First-principles data

- methylated amorphous SiO2 with 2.8 Si-CH3/nm² and 1.4 OH/nm² (model of SiOCH), reaction C2H3O2* + HCl → AcOH + Cl* at a full inhibitor layer of acetic acid (bound by AcOH + OH* → C2H3O2* + H2O; 0.7 per nm²), 1.45 nm² cell, gas at 10 Pa: transition-state theory on optB88-vdW//r2SCAN+rVV10 (remark: r2SCAN+rVV10 missed its lab check on layers' densities and losses; a higher saddle may lie on the way; one patch of a glass that a learned potential made; the saddle covers only part of the step; the slab may have a lower form) log10 of the net rate per site in s⁻¹, ignoring competing reactions (150 °C) -4.3, log10 of the net rate per site in s⁻¹, ignoring competing reactions (250 °C) -3.4, log10 of the net rate per site in s⁻¹, ignoring competing reactions (350 °C) -2.8, log10 of the net rate per site in s⁻¹, ignoring competing reactions (450 °C) -2.4
- amorphous HfO2 surface with 6.7 F atoms per nm², reaction F* + HfCl4 → Cl* + HfFCl3, 1.19 nm² cell, gas at 10 Pa: transition-state theory on optB88-vdW//r2SCAN+rVV10 (remark: r2SCAN+rVV10 missed its lab check on sticking probabilities; includes a rearrangement of the surface; one patch of a glass that a learned potential made; the product can fall back, so it assumes a further step that takes 1 s; the saddle may be that of another motion; the slab has a lower form) log10 of the net rate per site in s⁻¹, ignoring competing reactions (150 °C) -0.4, log10 of the net rate per site in s⁻¹, ignoring competing reactions (250 °C) 3.0, log10 of the net rate per site in s⁻¹, ignoring competing reactions (350 °C) 3.9, log10 of the net rate per site in s⁻¹, ignoring competing reactions (450 °C) 3.9
- bare TiN(100), reaction LaCp3 → La(C5H5)2* + C5H5* (LaCp3 = tris(cyclopentadienyl)lanthanum), 1.16 nm² cell, gas at 10 Pa: transition-state theory on optB88-vdW//r2SCAN+rVV10 (remark: r2SCAN+rVV10 missed its lab check on sticking probabilities; crowded by its periodic images; the path was followed in a higher electronic state; the product can fall back, so it assumes a further step that takes 1 s; with estimated vibrations) log10 of the net rate per site in s⁻¹, ignoring competing reactions (150 °C) -2.0, log10 of the net rate per site in s⁻¹, ignoring competing reactions (250 °C) -4.1, log10 of the net rate per site in s⁻¹, ignoring competing reactions (350 °C) -5.7, log10 of the net rate per site in s⁻¹, ignoring competing reactions (450 °C) -6.8
- clean (110) surface of tungsten, reaction Al(iBu)3 → C12H26Al* + H* (by C-H scission; Al(iBu)3 = triisobutylaluminium) at a full inhibitor layer of butanethiol (bound by BuSH → C4H9S* + ½ H2; 6.1 per nm²), 1.48 nm² cell, gas at 10 Pa: transition-state theory on r2SCAN+rVV10 (remark: not checked against measurements; from a constrained structure, not a true saddle; the final products' energy is unknown; with estimated vibrations) log10 of the net rate per site in s⁻¹, ignoring competing reactions (150 °C) -53.1, log10 of the net rate per site in s⁻¹, ignoring competing reactions (250 °C) -43.6, log10 of the net rate per site in s⁻¹, ignoring competing reactions (350 °C) -37.2
- clean (0001) surface of ruthenium, reaction [C4H7O2]* + Ru(tmm)(CO)3 → [C4H7O2]Ru(tmm)(CO)2* + CO (Ru(tmm)(CO)3 = tricarbonyl(trimethylenemethane)ruthenium) at a full inhibitor layer of butanoic acid (bound by nPrCOOH → C4H7O2* + ½ H2; 6.3 per nm²), less one molecule per cell,, 1.57 nm² cell, gas at 10 Pa: transition-state theory on rev-vdW-DF2//r2SCAN+rVV10 (remark: not checked against measurements; from a constrained structure, not a true saddle; the final products' energy is unknown; with estimated vibrations) log10 of the net rate per site in s⁻¹, ignoring competing reactions (150 °C) -62.3, log10 of the net rate per site in s⁻¹, ignoring competing reactions (250 °C) -50.6, log10 of the net rate per site in s⁻¹, ignoring competing reactions (350 °C) -42.7
- clean (111) surface of copper, reaction Ru(tmm)(CO)3 → Ru(CO)3* + tmm* (Ru(tmm)(CO)3 = tricarbonyl(trimethylenemethane)ruthenium) at a full inhibitor layer of p-toluidine (bound by toluidine → C7H8N* + ½ H2; 4.0 per nm²), less one molecule per cell,, 1.48 nm² cell, gas at 10 Pa: transition-state theory on r2SCAN+rVV10 (remark: not checked against measurements; from a constrained structure, not a true saddle; the inhibitors move aside, over an unknown barrier; the product can fall back, so it assumes a further step that takes 1 s; the top may be a constrained point on the way into the layer; with estimated vibrations) log10 of the net rate per site in s⁻¹, ignoring competing reactions (150 °C) -8.8, log10 of the net rate per site in s⁻¹, ignoring competing reactions (250 °C) -9.6, log10 of the net rate per site in s⁻¹, ignoring competing reactions (350 °C) -10.2